Task: estimate the HISS result for the B–vacancy complex (BSi–VSi) in zinc-blende SiGe [F$\bar{4}$3m] (ordered alloy, total magnetic moment 1 μB for q = 0 and 2 μB for q = -1) (remark: the spin is unsure).
Answer: mass-weighted atomic displacement between the relaxed 0 and -1 charge states 2.18 amu^½ Å and maximum displacement of any atom between the q = 0 and q = -1 geometries 0.12 angstrom

Task: estimate the r2SCAN meta-GGA result for Zn diffusing by the vacancy mechanism in Ir1 O2 [P4$_2$/mnm] (substituting for Ir, as a complex with a vacant Ir site) (remark: a structure wasn't relaxed in its final electronic state).
Answer: QTAIM charge of Zn in the ground-state configuration 1.45 e, μ(Zn) in the lowest-energy state 0 μ_B, defect relaxation volume in the ground state -3.7 Å3 and shortest Zn-O distance in the lowest-energy state 2.01 angstrom

Task: estimate the G0W0@ωB97X-D3(BJ)//ωB97X-D3(BJ) result for gaseous SeBr4 (name: selenium tetrabromide) (remark: not checked against measurements).
Answer: binding energy of occupied level 8, counted from the highest, with levels of like energy grouped 21.7 eV, binding energy of occupied level 9, counted from the highest, with levels of like energy grouped 23.6 eV, binding energy of occupied level 10, counted from the highest, with levels of like energy grouped 25.5 eV and binding energy of occupied level 11, counted from the highest, with levels of like energy grouped 27.6 eV

Task: estimate the LAK on r2SCAN+rVV10 geometries result for 2H-WSe2 (P63/mmc) with Br on 1% of the Se sites (3.2×10²⁰ cm⁻³) (bulk layered crystal, periodic array of neutral dopants, at the undoped r2SCAN+rVV10 lattice, no spin-orbit coupling) (remark: not checked against measurements).
Answer: E$_V$(doped) − E$_V$(undoped) with the host cores aligned -0.016 eV, retained spectral weight at the valence band maximum (VBM) 99 %, percentage contribution of bromine to the valence band maximum (VBM) 0.1 %, doping-induced conduction band edge shift (aligned at the host cores) -0.052 eV, retained spectral weight at the conduction band minimum (CBM) 90 % and Br-projected weight of the conduction-band edge 1.7 %

Task: estimate the LC-ωPBE-D3(BJ)/SMD//B3LYP-D4 result for the aqueous reaction TiF$_3$-OSi(OH)$_3$ + HCl (Ti–O cleavage, Ti silicate cluster model) (3 additional explicit water molecules, 1 M preassociated etchant, incoming ligand binds to the metal first) (remark: this method missed its lab check; the change with temperature is unreliable; rough, as its top isn't a saddle; the metal has fewer neighbors than in many solids, so may react far more easily than its film; the metal may hold too few waters; ωB97M-V's barriers on metals are below measured ones; forms with a further bridge, which can be much lower, were left out).
Answer: log10(k$_{Eyring}$/s⁻¹) per bond at 80 °C with 1 mol/L pre-associated etchant 7.2

Task: estimate the HSE06-D3(BJ)//r2SCAN+rVV10 result for the reaction Ga-O-H* + SiH(NMe2)3 → Ga-O-SiH(NMe2)2* + HNMe2 (next cycle's ligand exchange; following O-H* + GaMe3 → O-GaMe2* + CH4 and then O-GaMe2* + H2O → O-GaMe(OH)* + CH4 and then O-GaMe(OH)* + H2O → O-Ga(OH)2* + CH4; the grafted Ga is bonded to one O and one OH of the surface) on (101) surface of α-cristobalite SiO$_2$ with 4.9 Q³ silanols per nm² (in-plane supercell area of 1.63 nm²) (remark: the starting surface has a lower form).
Answer: slab ε$_{LUMO}$ referenced to the vacuum level (after the step, any evolved gas removed) -0.87 eV

Q: What does r2SCAN+rVV10 give for the reaction O(surface) + 2 HF(g) → 2 F(surface) + H2O(g) on initially clean rutile GeO$_2$(110) with 2.8 O atoms per nm² each replaced by 2 F atoms (surface area of 1.07 nm² per cell) (remark: not checked against measurements; sensitive to the slab's thickness)?
A: The cumulative average reaction energy up to this coverage, starting from zero is -1.60 eV and the coverage-averaged reaction energy, 1.9 nm⁻² → this coverage is -1.44 eV.

Q: What does binary-encounter-Bethe (BEB) theory on G0W0 levels//ωB97X-D3(BJ) give for gaseous BFI2 (name: fluorodiiodoborane) (remark: this method missed its lab check)?
A: The maximum of the total ionization cross section σ$_{ion}$(E) for electron collisions is 13.1 Å².

Q: What does r2SCAN+rVV10//rev-vdW-DF2 give for I loss from SiH$_2$I$_2$* to give SiH$_2$I* and I* on the Si-terminated (10$\bar{1}$2) facet of NbSi$_2$ already carrying 16.3 F adatoms per nm² (in-plane cell area 1.53 nm²) (remark: not checked against measurements; the surface itself rearranges; it may split as it lands; the layer rearranges into a higher form than its reference, and a lower one may exist; an adsorbed state may be short-lived; the layer has a lower arrangement that the search missed; may include a further rebuilding of the surface)?
A: The reaction energy relative to isolated adsorbed species, without coadsorbate interactions is 1.12 eV.

Task: estimate the HSE06 on r2SCAN geometries result for an O atom (bonded to 1 In, 1 Ga and 2 Zn; to 2 In, 1 Ga and 1 Zn without the defect; 3.65 Å from the defect) at an O vacancy (charge +2; the missing O was bonded to 2 In and 1 Ga; nearest metals In at 2.0 Å, Ga at 2.1 Å, Ga at 2.5 Å, In at 2.7 Å and Ga at 3.3 Å) in amorphous InGaZnO$_4$ cooled from the melt at 3 K/ps (remark: such values missed their lab check; a learned potential made the glass).
Answer: ¹⁷O quadrupolar coupling constant C_Q 3.34 MHz

Q: What does RPBE give for Al diffusion along the Σ5 (001) twist grain boundary in bcc Mo (remark: the same calculation in r2SCAN missed its lab check)?
A: The relative energy of substitutional Al, referenced to the most stable Al state there is 0.00 eV, the substitutional aluminum–molybdenum vacancy pair energy relative to the most stable aluminum state there is 1.33 eV and the energy penalty for Al as an interstitial or interstitialcy relative to its most stable state there is 1.36 eV.

Task: estimate the PBE0-D3(BJ)//ωB97X-D3(BJ) result for the gas-phase reaction Hf(MeCp)2(CH3)2 + cyclo[CH2SiH2CH2SiH2] → Hf(CH2SiH2CH2SiH2(cyclo[CHCHCHCHC(CH3)]))(MeCp)(CH3)2 (second reactant: a molecular model of a carbosilane ring of two Si; surface modeled: a low-k organosilicate) (remark: not checked against measurements).
Answer: ΔH$_r$(T = 298 K) 56.1 kJ/mol